Simulation summary

Q: What does rev-vdW-DF2//r2SCAN+rVV10 give for the AlN(10-10) surface carrying 4.3 adsorbed fluorine atoms per nm², with no adsorbates beforehand (A = 0.93 nm² per surface cell) (remark: a rebuilt layer, which a real surface needn't reach)?
A: The ΔE_vac vs. the unmodified surface (referenced to the potential deep in the slab) is 1.85 eV.

Q: What does r2SCAN+rVV10 give for β-Si3N4(0001) with 6.0 NH2 and 6.0 NH per nm², after adsorbing 1.3 HF per nm² (A = 1.50 nm² per surface cell)?
A: The ΔE_vac vs. the unmodified surface (referenced to the potential deep in the slab) is 0.08 eV.

Q: What does r2SCAN+rVV10 give for initially bare α-Al2O3(1-102), after replacing 1.6 O per nm² by S (A = 1.22 nm² per surface cell)?
A: The ΔE_vac vs. the unmodified surface (referenced to the potential deep in the slab) is 0.74 eV.

Q: What does HSE06//r2SCAN+rVV10 give for initially bare α-quartz SiO2(0001), closed by siloxane bridges, after replacing 1.4 O per nm² by S (A = 1.44 nm² per surface cell)?
A: The ΔE_vac vs. the unmodified surface (referenced to the potential deep in the slab) is -0.06 eV.

Task: estimate the HSE06//r2SCAN+rVV10 result for initially bare hexagonal La2O3(0001), after replacing 7.5 O per nm² by 2 Cl each (1.20 nm² cell) (remark: a rebuilt layer, which a real surface needn't reach).
Answer: ΔE_vac vs. the unmodified surface (referenced to the potential deep in the slab) 1.67 eV

Q: What does RPBE//r2SCAN+rVV10 give for initially clean monoclinic WO3(001) with 1.8 × 10¹⁴ O atoms per cm² replaced, each by 2 Br atoms (A = 1.08 nm² per surface cell)?
A: The ΔE_vac vs. the unmodified surface (referenced to the potential deep in the slab) is 0.19 eV.

Q: What does HSE06//r2SCAN+rVV10 give for initially bare anatase TiO2(001), after adsorbing 10.9 HCl per nm² (1.28 nm² cell) (remark: a rebuilt layer, which a real surface needn't reach; the starting surface has a lower form)?
A: The ΔE_vac vs. the unmodified surface (referenced to the potential deep in the slab) is 1.34 eV.

Task: estimate the rev-vdW-DF2//r2SCAN+rVV10 result for Ge(111), with one H on each top Ge atom, after adsorbing 4.8 H per nm² (1.25 nm² cell) (remark: a rebuilt layer, which a real surface needn't reach; r2SCAN+rVV10 missed its lab check on level shifts).
Answer: ΔE_vac vs. the unmodified surface (referenced to the potential deep in the slab) 0.04 eV